Simulation summary

crystal & space group & system & method & result \\
\hline
hexagonal LaCO3F & P-62m, hexagonal & under +3.6% shear between [0001] and [11-20] & PBEsol & lowest optical phonon at the zone centre (negative if imaginary) 53.79 cm⁻¹; mean electronic relative permittivity 3.365; long-wavelength refractive index (mean over directions) 1.834 \\
cubic Ba4PoTe3 & Pm-3m, cubic & +2.4% biaxial (001) strain at constant perpendicular cell length & r2SCAN & lowest optical phonon at the zone centre (negative if imaginary) 38.42 cm⁻¹; mean electronic relative permittivity 5.330; long-wavelength refractive index (mean over directions) 2.309 \\
rhombohedral LaHfAs2 & R-3m, rhombohedral & - & PBEsol & lowest optical phonon at the zone centre (negative if imaginary) 101.9 cm⁻¹; resistivity from phonons at 300 K (in the basal plane) 20.75 μΩ cm; resistivity from phonons at 300 K (along c) 22.37 μΩ cm; electron-phonon coupling constant λ 0.310; electrons' mean free path at 300 K 8.012 nm \\
rhombohedral In2B2P3Sb & R3m, rhombohedral & - & PET-OMAD-S (machine-learned potential) & lowest optical phonon at the zone centre (negative if imaginary) 40.24 cm⁻¹ \\